DFT results

DFT-r2SCAN run on VTiLi2O4 (P2/m) finished: min. magnon speed = 5.3 km/s
DFT-r2SCAN run on Cu3ErPb2Sr2O8 (P4/mmm) finished: min. magnon speed = 3.8 km/s
DFT-r2SCAN run on Cu3BiBa2O6 (P4/mmm) finished: min. magnon speed = 10 km/s
DFT-r2SCAN run on FeZnMg14O16 (P4/mmm) finished: min. magnon speed = 0.61 km/s
DFT-r2SCAN run on RhFeSrSi2 (I-4m2) finished: min. magnon speed = 59 km/s
DFT-r2SCAN run on Fe2As3 (R-3c) finished: min. magnon speed = 42 km/s
DFT-r2SCAN run on RhCr (C2/m) finished: min. magnon speed = 87 km/s
DFT-r2SCAN run on Cu3YPb2Ba2O8 (P2221) finished: min. magnon speed = 1.1 km/s
DFT-r2SCAN run on GaZn2V2 (Cmcm) (remark: The state that began with all its spins parallel has lost its moments, and lies 20 meV per spin above this order in r2SCAN, which is far less than parallel spins do in the model. So its spins don't follow the model, and none of these values can be relied on) finished: min. magnon speed = 98 km/s